First-principles data

When a free-standing (010) slab of monoclinic (P21/c) ZrO$_{2}$ with 6 cation layers (NH$_{3}$ adsorbed on both faces, 1 per 27 Å² on each) is calculated with r²SCAN+rVV10 (remark: not checked against measurements), the relative change in interlayer spacing from the bulk value for cation layers 1 and 2 (layer 1 at the surface, mean of the two faces) is -0.2 %, the relative change in interlayer spacing from the bulk value for cation layers 2 and 3 (layer 1 at the surface, mean of the two faces) is 0.3 % and the relative change in interlayer spacing from the bulk value for cation layers 3 and 4 (layer 1 at the surface, mean of the two faces) is -0.2 %. When a nonpolar o-phase (Pbcn) HfO$_{2}$ (111) film with 5 layers of metal ions and vacuum on both sides (indexed with a = 4.9 Å, b = 5.7 Å, c = 5.2 Å, coverage of 2 H$_{2}$O per 48 Å² on each surface) is calculated with r²SCAN+rVV10 (remark: not checked against measurements), the relative change in interlayer spacing from the bulk value for cation layers 1 and 2 (layer 1 at the surface, mean of the two faces) is 0.5 % and the relative change in interlayer spacing from the bulk value for cation layers 2 and 3 (layer 1 at the surface, mean of the two faces) is 0.1 %.